Calculated properties

Q: What does r²SCAN+rVV10 give for amorphous GeSiSe (atomic ratio Ge:Si:Se = 43:17:40) (remark: a learned potential made the glass)?
A: The density is 4.374 g/cm³, the Young's modulus is 42.6 GPa, the mean coordination is 3.18, the mean bond length is 2.422 Å and the formation energy is -0.0913 eV/atom.

Q: What does r²SCAN+rVV10 give for amorphous Zr19Si8.7Hf5.7O66.7 (remark: a learned potential made the glass)?
A: The density is 5.380 g/cm³, the Young's modulus is 125 GPa, the mean coordination of the cations is 5.76, the mean bond length is 2.034 Å and the formation energy is -3.46 eV/atom.

Q: What does r²SCAN+rVV10 give for amorphous AsSeS (atomic ratio As:Se:S = 13:58:29) (remark: a learned potential made the glass)?
A: The density is 3.614 g/cm³, the Young's modulus is 10.7 GPa, the mean coordination is 2.13, the mean bond length is 2.304 Å and the formation energy is 0.0618 eV/atom.

Q: What does DFT-r2SCAN give for amorphous La23.8Zr11Al3O62.2 (remark: a learned potential made the glass)?
A: The static dielectric constant is 24.0.

Q: What does DFT-r2SCAN give for amorphous Hf64Al25Ti11 oxide (remark: a learned potential made the glass)?
A: The static dielectric constant is 17.0.

Q: What does r²SCAN with HSE06's shift give for amorphous Si28.2Al3.4P2O66.4 (remark: a learned potential made the glass)?
A: The theoretical Tauc gap is 7.55 eV and the refractive index at 633 nm is 1.478.

Q: What does DFT-r2SCAN give for amorphous GeTeSeS (atomic ratio Ge:Te:Se:S = 22:9:42:27) (remark: a learned potential made the glass)?
A: The static dielectric constant is 7.66.

Task: estimate the DFT-HSE06 result for amorphous As27Se62Te10.9 (remark: a learned potential made the glass).
Answer: theoretical gap without tail states 1.95 eV

Q: What does DFT-r2SCAN give for amorphous Al–Hf–Zr–O–N (16.4 at.% Al, 11.1 at.% Hf, 10.7 at.% Zr, 48.8 at.% O and 13 at.% N) (remark: a learned potential made the glass)?
A: The static dielectric constant is 18.7.

Q: What does r²SCAN+rVV10 give for amorphous Al25.1Hf12.4O62.5 (remark: a learned potential made the glass)?
A: The density is 5.678 g/cm³, the Young's modulus is 157 GPa, the mean coordination of the cations is 5.20, the mean bond length is 1.930 Å and the formation energy is -3.40 eV/atom.

Task: estimate the r²SCAN with HSE06's shift result for amorphous InSiSe (atomic ratio In:Si:Se = 17:29:54) (remark: a learned potential made the glass; this method failed a lab check: Tauc gap, between like materials).
Answer: theoretical Tauc gap 1.22 eV

Q: What does DFT-r2SCAN give for amorphous In14.8Ga8.5W7.1Zn6.7O62.9 (remark: a learned potential made the glass)?
A: The static dielectric constant is 16.2.

Q: What does r²SCAN with HSE06's shift give for amorphous GaGeTeSe (atomic ratio Ga:Ge:Te:Se = 17:10:43:30) (remark: a learned potential made the glass; this method failed a lab check: Tauc gap, between like materials)?
A: The theoretical Tauc gap is 0.899 eV.

Q: What does r²SCAN+rVV10 give for amorphous Sb38In5Se57 (remark: a learned potential made the glass)?
A: The density is 5.329 g/cm³, the Young's modulus is 22.4 GPa, the mean coordination is 2.82, the mean bond length is 2.684 Å and the formation energy is -0.230 eV/atom.

Q: What does a learned potential give for amorphous Ge36As19S38.7Te6.3?
A: The density is 3.832 g/cm³, the number density is 37.94 atoms/nm³ and the mean coordination is 2.90.

Task: estimate the r²SCAN+D3 result for amorphous Ge21.5Ga14S52.2Se12.3 (remark: a learned potential made the glass).
Answer: formation energy -0.396 eV/atom

Q: What does r²SCAN+rVV10 give for amorphous In22.4Sn10.2Ga5.3O62 (remark: a learned potential made the glass)?
A: The density is 6.656 g/cm³, the Young's modulus is 116 GPa, the mean coordination of the cations is 5.64, the mean bond length is 2.107 Å and the formation energy is -1.81 eV/atom.

Q: What does DFT-r2SCAN give for amorphous In25.8Ga5.9W5.2O63.1 (remark: a learned potential made the glass)?
A: The static dielectric constant is 15.1.

Q: What does r²SCAN+rVV10 give for amorphous Nb6.8Te25.4O67.8 (remark: a learned potential made the glass)?
A: The density is 5.355 g/cm³, the Young's modulus is 51.8 GPa, the mean coordination of the cations is 4.42, the mean bond length is 1.967 Å and the formation energy is -1.51 eV/atom.

Q: What does r²SCAN+rVV10 give for amorphous La10.7Pb5.2Te21O63.2 (remark: a learned potential made the glass)?
A: The density is 5.964 g/cm³, the Young's modulus is 42.9 GPa, the mean coordination of the cations is 5.07, the mean bond length is 2.274 Å and the formation energy is -1.92 eV/atom.

Q: What does DFT-r2SCAN give for amorphous Sn12.7Zn11.2Ga8.9Hf5.8O61.5 (remark: a learned potential made the glass)?
A: The static dielectric constant is 14.8.

Task: estimate the r²SCAN+rVV10 result for amorphous InSiTeSe (atomic ratio In:Si:Te:Se = 13:22:42:23) (remark: a learned potential made the glass).
Answer: density 4.504 g/cm³, Young's modulus 17.2 GPa, mean coordination 2.84, mean bond length 2.575 Å and formation energy -0.228 eV/atom

Task: estimate the r²SCAN with HSE06's shift result for amorphous In29.4Zn7.8Hf3.7O59.2 (remark: a learned potential made the glass).
Answer: refractive index at 633 nm 2.119

Q: What does DFT-r2SCAN give for amorphous GeSiSe (atomic ratio Ge:Si:Se = 45:15:40) (remark: a learned potential made the glass)?
A: The static dielectric constant is 16.8.

Q: What does r²SCAN with HSE06's shift give for amorphous As34Ge15Se51 (remark: a learned potential made the glass; this method failed a lab check: Tauc gap, between like materials)?
A: The theoretical Tauc gap is 1.49 eV.

Task: estimate the r²SCAN+rVV10 result for amorphous Al34.8Hf2.3Zr2O60.9 (remark: a learned potential made the glass).
Answer: density 3.824 g/cm³, Young's modulus 167 GPa, mean coordination of the cations 4.81, mean bond length 1.860 Å and formation energy -3.29 eV/atom

Q: What does r²SCAN+D3 give for amorphous Ge31Ga15Se54 (remark: a learned potential made the glass)?
A: The theoretical gap without tail states is 1.71 eV.

Q: What does DFT-r2SCAN give for amorphous Ge38Se33Te29 (remark: a learned potential made the glass)?
A: The static dielectric constant is 15.7.

Q: What does r²SCAN+rVV10 give for amorphous Zn15.4Sn13.3In11.7O59.6 (remark: a learned potential made the glass)?
A: The density is 6.442 g/cm³, the Young's modulus is 107 GPa, the mean coordination of the cations is 5.26, the mean bond length is 2.078 Å and the formation energy is -1.71 eV/atom.

Q: What does a learned potential give for amorphous SbTeS (atomic ratio Sb:Te:S = 24:53.2:22.8)?
A: The density is 5.350 g/cm³, the number density is 30.86 atoms/nm³ and the mean coordination is 2.67.

Q: What does r²SCAN with HSE06's shift give for amorphous Ge44Si23Se33 (remark: a learned potential made the glass)?
A: The refractive index at 1550 nm is 3.807.

Q: What does r²SCAN+rVV10 give for amorphous Si–Al–O–N (30.3 at.% Si, 11.2 at.% Al, 21.1 at.% O and 37.5 at.% N) (remark: a learned potential made the glass)?
A: The density is 2.965 g/cm³, the Young's modulus is 203 GPa, the mean coordination of the cations is 4.09, the mean bond length is 1.753 Å and the formation energy is -1.75 eV/atom.